Simulation summary

At the GGA-PBEsol level, the band of the free N-H stretch of hydrogen-bonded NH2 bonded to Mo (one mode per cell) at the reacting site after the step O-MoOCl3* + NH3 → O-MoOCl2(NH2)* + HCl (earlier: MoOCl4 binds at O-H and loses Cl as HCl) on α-cristobalite SiO2(101) with 4.9 single silanols per nm² (1.6 nm² cell) (remark: the product may have lower forms) shows an average length of the stretching bonds of 1.025 Å.